H:InP(001)-2×2, reaction InCH3(g) + H* → InH(CH3)* (insertion in a surface bond) at a surface P atom, one H on each dimer, 1.39 nm² cell | transition-state theory on HSE06-D3(BJ)//r2SCAN+rVV10 (remark: not checked against measurements; a lower path may exist) | log10 of the rate of crossing the barrier in s⁻¹ (from the gas at 1 Torr, per free site, 400 °C) 3.4 | log10 of the rate of crossing the barrier in s⁻¹ (from the gas at 1 Torr, per free site, 550 °C) 3.4 | log10 of the rate of crossing the barrier in s⁻¹ (from the gas at 1 Torr, per free site, 700 °C) 3.4 | log10 of the rate constant of crossing the barrier in s⁻¹ (from the adsorbed state, 400 °C) 7.6 | log10 of the rate constant of crossing the barrier in s⁻¹ (from the adsorbed state, 550 °C) 8.7 | log10 of the rate constant of crossing the barrier in s⁻¹ (from the adsorbed state, 700 °C) 9.5
amorphous In-Ga-Zn oxide (In:Ga:Zn = 2:1:3), Zn atom (bonded to 5 O; 2.63 Å from the defect) at interstitial H (charge -1; as H on metal; nearest metals Ga at 1.6 Å, Ga at 2.0 Å, Zn at 2.6 Å, Zn at 3.1 Å and In at 3.3 Å) | LAK on r2SCAN geometries (remark: such values missed their lab check; a learned potential made the glass; usually not the lowest form at this charge) | quadrupole coupling C_Q of ⁶⁷Zn -23.4 MHz
gas-phase reaction Si(CH3)3(OCH3) + Si(OH)3(Si(OH)3) → Si(CH3)3(Si(OH)3) + Si(OH)3(OCH3), second reactant: a molecular model of an oxygen vacancy, which is an Si-Si bond; surface modeled: silica | ωB97X-D3(BJ) | activation entropy at 298 K and 1 bar (from separated reactants, singlet path) -231.0 J/(mol K) | zero-point contribution to the activation enthalpy (from separated reactants, singlet path) 13.2 kJ/mol
gas-phase dissociation TaF4(OtBu) → TaF3(OtBu) + F | ωB97M-V//ωB97X-D3(BJ) (remark: not checked against measurements) | bond dissociation energy at 0 K 6.07 eV
neutral Zr atom interacting with a neutral Re atom in vacuum, lowest electronic state found, relative to the separate atoms | scalar-relativistic ωB97M-V (remark: not checked against measurements; lacks spin-orbit coupling, which matters here) | interaction energy (1.8 Å apart) -0.154 eV | interaction energy (2 Å apart) -2.077 eV
the gas-phase dissociative ionization e⁻ + CHF2CF2 → CHF2CF⁺ + F + 2 e⁻, parent molecule: 1,1,2,2-tetrafluoroethyl radical | B2GP-PLYP-D3(BJ)//ωB97X-D3(BJ) (remark: not checked against measurements) | thermochemical threshold energy at 0 K 14.75 eV
the gas-phase dissociation GeH2Et → GeH2 + C2H5 | B2GP-PLYP-D3(BJ)//ωB97X-D3(BJ) (remark: not checked against measurements) | bond dissociation energy at 0 K 2.02 eV
4-monolayer-thick MoSe₂ film stacked as AbA BaB AbA BaB, sites lettered from the bottom, anions in capitals | optB86b-vdW (remark: not checked against measurements) | mean electrostatic potential at layer 2's atoms minus layer 1's (from the bottom) 8.8 mV | mean electrostatic potential at layer 3's atoms minus layer 2's (from the bottom) 0.0 mV | mean electrostatic potential at layer 4's atoms minus layer 3's (from the bottom) -8.8 mV
low-density amorphous structure of InGaZnO₄ at 4.75 grams per cubic centimetre, O atom (bonded to 1 In, 2 Ga and 1 Zn; to 1 In, 1 Ga and 1 Zn without the defect; 2.94 Å from the defect) at interstitial H (charge -1; as H on metal; nearest metals In at 1.7 Å, Zn at 3.2 Å, Ga at 3.4 Å, Ga at 3.7 Å and Zn at 3.8 Å) | r²SCAN (remark: such values missed their lab check; a learned potential made the glass; usually not the lowest form at this charge; the sign means little, as η is near 1) | quadrupole coupling C_Q of ¹⁷O -2.91 MHz | field-gradient asymmetry η 0.96
atomic Si adsorbed on Al/Rh-terminated RhAl(110) | rev-vdW-DF2 | net Bader charge on the adsorbate 0.48 e | work function change on adsorption (one adsorbate per 1.01 nm²) -0.10 eV | highest harmonic wavenumber of the adsorbate 310 cm-1
amorphous indium gallium zinc oxide with an atomic ratio of In:Ga:Zn = 1:3:2, O atom (bonded to 2 Ga and 1 Zn; 2.96 Å from the defect) at an O vacancy holding one H (charge +1; as H on metal; the missing O was bonded to 1 Ga and 3 Zn; nearest metals Ga at 1.7 Å, Zn at 2.1 Å, Zn at 2.1 Å, Zn at 2.3 Å and Ga at 3.0 Å) | LAK on r2SCAN geometries (remark: such values missed their lab check; a learned potential made the glass) | quadrupole coupling C_Q of ¹⁷O 4.39 MHz
gas-phase reaction Rh(C5Me5)(chd) → Rh(C5Me5) + chd, chd: 1,3-cyclohexadiene | ωB97M(2)//PBE0-D3(BJ) (remark: not checked against measurements) | bond dissociation enthalpy at 298 K 388.3 kJ/mol